DFT results

## (101) face of alpha-cristobalite SiO2 with 2.4 O-bound trimethylsilyl groups and 2.4 OH groups per square nanometre, O atom (in Cl2OS; bonded to S, and to Si of the surface) of reacted SOCl2 (turned into CH3Cl2OS (with CH3 from the slab, on Si)), adsorbed at an areal density of 0.61/nm²
r2SCAN+rVV10 results
remark: one of several forms of this termination; other products may be lower
bonded O–S distance: 1.67 Å
adsorbate–surface O–Si bond length: 1.67 Å
Δz above the uppermost heavy atom of the adsorbate-free surface: -1.6 Å